DFT results

crystal; case; functional; remark; BE(Ta 4f7/2) relative to the Fermi edge with single-line experimental calibration [eV]; Ta 4f7/2 binding energy shift relative to the substrate peak [eV]
bare Ta(110) slab; "surface Ta atom (bonded to 10 Ta, and to Si of the adsorbate; level with the adsorbate-free surface's top heavy atom) beside reacted SiF4 (split into F3Si (on Ta) and F (on Ta)), at a coverage of 0.81/nm²"; PBEsol ΔSCF on r2SCAN+rVV10 geometries; "its lab check passed, but had no case like this; other products may be lower"; 21.64; 0.08